Computed values

Task: estimate the MS2 result for a two-dimensional crystal of GeNBr.
Answer: ionization energy 6.62 eV

Task: estimate the DFT (PBEsol) result for Hf2ZrO6 (space group Immm) (pressurized to 3 GPa).
Answer: volume 10.5 Å³/atom

Task: estimate the PET-OMat-S (machine-learned potential) result for Ni9Ga3C (space group P4/mmm) ((001)-plane biaxial strain: +1.5%).
Answer: volume 11.3 Å³/atom

Task: estimate the PBE+D3(BJ) result for ordered In0.25Ga0.75Se (space group Cm).
Answer: mean electron effective mass 0.09 m_e